Calculated properties

Within transition-state theory with Eckart tunneling on PBE0-D3(BJ)//ωB97X-D3(BJ), the gas-phase reaction WF6 + SiH(OSiH3)3 → WHF5 + SiF(OSiH3)3 (second reactant: a molecular model of a hydride; surface modeled: silica) (remark: not checked against measurements) is found to have a log10 of the rate constant in cm³ molecule⁻¹ s⁻¹ (100 °C, high-pressure limit) of -28.1, a log10 of the rate constant in cm³ molecule⁻¹ s⁻¹ (200 °C, high-pressure limit) of -25.4, a log10 of the rate constant in cm³ molecule⁻¹ s⁻¹ (300 °C, high-pressure limit) of -23.6 and a log10 of the rate constant in cm³ molecule⁻¹ s⁻¹ (400 °C, high-pressure limit) of -22.3.

Within transition-state theory with Eckart tunneling on PW6B95-D3(BJ)//ωB97X-D3(BJ), the gas-phase reaction HfCl4 + cyclo[NHSiH2NHSiH2] → Hf(cyclo[NSiH2NHSiH2])Cl3 + HCl (second reactant: a molecular model of a silazane ring of two Si; surface modeled: silicon nitride) (remark: not checked against measurements; a structure keeps a stray imaginary mode) is found to have a log10 of the rate constant in cm³ molecule⁻¹ s⁻¹ (100 °C, high-pressure limit) of -21.1, a log10 of the rate constant in cm³ molecule⁻¹ s⁻¹ (200 °C, high-pressure limit) of -19.7, a log10 of the rate constant in cm³ molecule⁻¹ s⁻¹ (300 °C, high-pressure limit) of -18.8 and a log10 of the rate constant in cm³ molecule⁻¹ s⁻¹ (400 °C, high-pressure limit) of -18.1.

the gas-phase oxidative addition Co(CO)3 + H2 → CoH2(CO)3 was studied in transition-state theory with Eckart tunneling on CCSD(T)//ωB97X-D3(BJ) (remark: the same calculation in ωB97M-V missed its lab check on rates; a large T1 diagnostic; a lower saddle may exist; may be far slower at low pressure; its basis overbinds saddles with such heavy atoms, so the barrier is probably too low), where its log10 of the rate constant in cm³ molecule⁻¹ s⁻¹ (100 °C, high-pressure limit) equals -13.5, its log10 of the rate constant in cm³ molecule⁻¹ s⁻¹ (200 °C, high-pressure limit) equals -13.0, its log10 of the rate constant in cm³ molecule⁻¹ s⁻¹ (300 °C, high-pressure limit) equals -12.8 and its log10 of the rate constant in cm³ molecule⁻¹ s⁻¹ (400 °C, high-pressure limit) equals -12.5.

Within transition-state theory with Eckart tunneling on ωB97M-V//ωB97X-D3(BJ), the gas-phase reaction WF6 + cyclo[OSiH2OSiH2OSiH2] → W(OSiH2OSiH2OSiH2F)F5 (second reactant: a molecular model of a siloxane ring of three Si; surface modeled: silica) (remark: not checked against measurements; part of the path wasn't followed, so the barrier may be higher) is found to have a log10 of the rate constant in cm³ molecule⁻¹ s⁻¹ (100 °C, high-pressure limit) of -24.8, a log10 of the rate constant in cm³ molecule⁻¹ s⁻¹ (200 °C, high-pressure limit) of -22.6, a log10 of the rate constant in cm³ molecule⁻¹ s⁻¹ (300 °C, high-pressure limit) of -21.2 and a log10 of the rate constant in cm³ molecule⁻¹ s⁻¹ (400 °C, high-pressure limit) of -20.1.